A loss peak (mostly the O-H stretch of weakly hydrogen-bonded OH bonded to Si) in the infrared difference spectrum (after less before, reacting groups only, field normal to the surface, 20 cm-1 line width) of the step O-H* + Si(nPr)(OMe)3 → O-Si(nPr)(OMe)2* + MeOH on α-cristobalite SiO2(101) with 4.9 single silanols per nm² (1.6 nm² cell) was studied in r2SCAN+rVV10 (remark: such values missed their lab check in r2SCAN+rVV10; the product may have lower forms), where its harmonic frequency equals 3696 cm-1. The C-B pair (C_i–B_Si) in silicon (charge 0, C2v symmetry, local vibrational mode: the highest of 4, mainly a stretch of C-B) was studied in RPBE at r2SCAN's lattice, where its harmonic mode frequency ω (64-site supercell, Brillouin zone sampled at one point) equals 1146 cm-1. Within r2SCAN, the H-N pair (H_i–N_O) in ferroelectric orthorhombic hafnia (charge -2, at a 4-fold site of O, C1 symmetry, local vibrational mode: the 2nd highest of 3) is found to have a harmonic vibrational frequency of 1302 cm-1 and an ω_harm (defect H → D) of 943 cm-1.